Mg3CuAu6 (P21/m) by r²SCAN => nearest neighbours (Cu–Au) 2.63 Å, nearest neighbours (Mg–Au) 2.71 Å, nearest neighbours (Au–Au) 2.81 Å
Sr2Eu2Bi2O (I4/mmm), 151Eu Mössbauer spectrum by r2SCAN+rVV10 => isomer shift against EuF3 (Eu) -9.2 mm/s, quadrupole coupling (Eu) -28.83 mm/s, field gradient Vzz (Eu) -22.9 ×10²¹ V/m², field gradient's asymmetry (Eu) 0.17
RbCdPdBr6 (C2) by r2SCAN+rVV10 => energy above hull 88 meV/atom, cohesive energy 2.63 eV/atom, density 4.26 g/cm³
CoRhGaAl (F-43m) by r²SCAN => volume 12.6 Å³/atom